{"compound": "α-quartz SiO2", "system": "pair made of a germanium-on-silicon substitution and a potassium interstitial defect (Ge_Si–K_i), net charge +1 e", "method": "r2SCAN meta-GGA", "remark": "such values missed their lab check", "Si 2p binding energy shift relative to defect-free bulk in the initial-state approximation (single atom 4.4 Å from the defect centre) [eV]": 0.65}
{"compound": "B4 ZnO", "system": "nitrogen-on-oxygen substitution (N_O), spin state with total moment 2 μB for defect charge +3 and 1 μB for defect charge +2", "method": "HISS + one-dimensional multiphonon theory with HSE06 coupling", "remark": "one charge is never the lowest (negative U); from an extrapolated curve; other routes probably dominate; such values missed their lab check badly, and real capture can be far faster", "direct non-radiative multiphonon capture cross-section for electrons at room temperature, defect initially in charge state +3 [cm²]": 1.6e-15}
{"compound": "Sn_2 adsorbed on NH-for-N substituted TiN(111) (the next N layer fully replaced by NH)", "system": "best structure from the search, no reaction with the substrate", "method": "RPBE", "remark": "the same calculation in r2SCAN+rVV10 missed its lab check; an idealized termination", "cluster binding energy per atom vs. separated adatoms on the surface (positive = bound) [eV]": -0.26, "dissociation energy for loss of one atom as an isolated adatom [eV]": -0.52, "cohesive energy per atom of the adsorbed cluster, including its bonding to the surface, vs. free atoms (positive = bound) [eV]": 1.45}
{"compound": "gas-phase dissociative electron attachment e⁻ + CuH(dmap) → CuH + dmap⁻", "system": "dmap: 1-dimethylamino-2-propoxo", "method": "ωB97M-V//ωB97X-D3(BJ)", "remark": "not checked against measurements", "0 K thermochemical threshold energy [eV]": 0.86}